1. gas-phase reaction Ti(OMe)3(OEt) → Ti(OMe)3 + OEt: PBE0-D3(BJ) (remark: not checked against measurements) reaction entropy at 298 K and 1 bar 196 J/(mol K)
2. vapor-phase ligand metathesis of SnH₃Cl with AlH₃ giving SnH₄ and AlH₂Cl: ωB97X-D3(BJ) reaction entropy at 298 K and 1 bar -1.6 J/(mol K), zero-point contribution to the reaction enthalpy 1.8 kJ/mol